quartz (O2Si) in P3221, Ge_Si–B_Si pair, charge -1, atom: B with 4 O at 1.47 to 1.49 Å, part of the defect / HSE06 ΔSCF on r2SCAN geometries (remark: such values missed their lab check, which had only other elements) / ΔE_B(B 1s) relative to B_Si (q = -1): -0.06 eV
BN in F-43m, Si on B's site next to a vacancy of N, charge +2, atom: B with 3 N at 1.49 to 1.50 Å, 1.8 Å from the defect / HSE06 ΔSCF on r2SCAN geometries (remark: such values missed their lab check, which had only other elements) / B 1s core-level binding energy shift from the defect-free crystal: 1.56 eV
4H-CSi, H_i–B_Si pair, 4H polytype, charge 0, on the Si site with 4 C at 1.89 to 1.90 Å, atom: B with 3 C at 1.65 Å, part of the defect / PBEsol ΔSCF on r2SCAN geometries (remark: such values missed their lab check, which had only other elements) / ΔE_B(B 1s) relative to B_Si (q = -1): 0.96 eV
Si, Na_i–B_Si pair, charge 0, atom: B with 4 Si at 2.07 to 2.18 Å and 1 Na at 2.36 Å, part of the defect / HSE06 ΔSCF on r2SCAN geometries (remark: such values missed their lab check, which had only other elements; one k-point can split like atoms by about 0.3 eV) / ΔE_B(B 1s) relative to B_Si (q = -1): 0.71 eV
amorphous Si3N4 slab terminated by NH2 (4.3 nm⁻²) and NH (4.3 nm⁻²), B atom (bonded to 3 Cl, and to N of the surface) of intact adsorbed BCl3, 0.86 nm⁻² coverage / HSE06 ΔSCF on r2SCAN+rVV10 geometries (remark: not checked against measurements; one small patch, and a learned potential made the glass; the surface is metastable, as it has a lower form) / B 1s binding energy shift relative to B bonded to 3 Cl in gas-phase BCl3: -3.75 eV